DFT results

crystal; case; method; remark; result
interstitial O close to the a-Al2O3/(-201)-oriented β-Ga2O3 interface; 4.2 Å into the β-Ga2O3 from interface 1, bonded to 2 O at charge +2, bonded to 3 Ga at charge -2; HSE06; "one site in one model; not converged with the cell's size; this method missed its lab check"; "(0/-2) defect level above EV of β-Ga2O3 3.13 eV; transition level below conduction band of β-Ga2O3 (0/-2) 1.07 eV; (0/-2) charge transition level above the VBM of amorphous Al2O3 2.43 eV; EC − Et (0/-2, a-Al2O3) 3.00 eV"
interstitial H close to the a-SiO2/(010)-oriented β-Ga2O3 interface; within amorphous SiO2, 1.6 Å off interface 2, attached to 1 O in charge state q = +1, to 1 Ga in charge state q = -1; r²SCAN; "one site in one model; a metastable level in HSE06; includes a wider rearrangement of the stack; the H stays a proton, with its electrons on the stack's own atoms; its depth differs with its charge; the same calculation in HSE06 missed its lab check"; (0/-1) defect level above EV of β-Ga2O3 1.40 eV